According to PBEsol, the (11-20) surface of InAlNSb (P3m1) (5.8 Å film) has a surface energy of 0.43 J/m².
According to PBEsol, the (11-20) surface plane of ZnPtAs2 (R3m, no. 160) (6.0 Å slab) has a surface energy of 0.48 J/m².
At the r2SCAN+rVV10 level, the (11-20) surface plane of In3NPAs (P3m1, no. 156) (4.0 Å slab) (remark: doubtful: it includes the strain energy of another functional's geometry) shows a surface energy of 0.52 J/m².
At the PBEsol level, the (100) surface of Sr2ZrTiO6 (I4/m) (11.2 Å film) shows a surface energy of 1.11 J/m².
According to SevenNet-0 (machine-learned potential), the (100) surface plane of ordered Ge0.5Si0.5O2 (Cmmm, no. 65) (6.1 Å slab) has a surface energy of 0.79 J/m².
At the LDA level, the (110) surface plane of alpha′-CoFe (15.8 Å slab) (remark: doubtful: it includes the strain energy of another functional's geometry) shows a surface energy of 3.03 J/m².
At the MACE-MPA-0 (machine-learned potential) level, the (001) surface of C49 TiSi2 (Cmcm) (5.4 Å film) shows a surface energy of 1.84 J/m².
According to MACE-MPA-0+D3(BJ) (machine-learned potential), the (0001) surface of corundum-type In2O3 (R-3c) (7.3 Å film) has a surface energy of 1.38 J/m².
At the PET-OMAD-S (machine-learned potential) level, the (11-20) surface of Sn3Se2Te (P-3m1) (8.7 Å film) shows a surface energy of 0.29 J/m².
At the LDA level, the (100) surface of CdZn2S3 (I-4m2) (7.9 Å film) shows a surface energy of 0.67 J/m².
According to PBEsol, the (001) surface plane of ZrVSi (P4/nmm, no. 129) (14.5 Å slab) (remark: doubtful: it includes the strain energy of another functional's geometry) has a surface energy of 2.18 J/m².
At the PBE+D3(BJ) level, the (11-20) surface plane of NaSbTe2 (R-3m, no. 166) (10.9 Å slab) (remark: doubtful: it includes the strain energy of another functional's geometry) shows a surface energy of 0.56 J/m².